{"formula": "Zn9Te8Cl", "sg": "#8", "case": "middle pair", "xc": "DFT (r2SCAN)", "remark": "doubtful", "pairwise interaction energy ΔE_int (positive = repulsive) [eV]": 0.083}
{"formula": "BC15", "case": "2D sheet, close pair", "xc": "DFT (PBEsol)", "remark": "doubtful: the k-mesh, or the interpolation on it, may be too coarse", "pairwise interaction energy ΔE_int (positive = repulsive) [eV]": 0.852}